{"formula": "amorphous-phase InGaZnO4", "case": "O atom (bonded to 2 Ga and 1 Zn; 3.49 Å from the defect) at an O vacancy (charge +2; the missing O was bonded to 1 In and 2 Zn; nearest metals In at 2.2 Å, Zn at 2.4 Å, Zn at 2.5 Å, Ga at 2.7 Å and Ga at 2.8 Å)", "xc": "HSE06 on r2SCAN geometries", "remark": "such values missed their lab check; a learned potential made the glass", "NQCC C_Q for ¹⁷O [MHz]": 6.51}